Calculated properties

Formula	Symmetry	Case	Functional	Remark	Surface energy [J m⁻²]
MnCoPd2 intermetallic	Pmmm	(110) surface, 6.7-Å-thick slab	r2SCAN meta-GGA	doubtful: it includes the strain energy of another functional's geometry	1.50
HfN	P63/mmc	(10-10) surface, 8.2 Å film	rVV10	doubtful: it includes the strain energy of another functional's geometry	2.27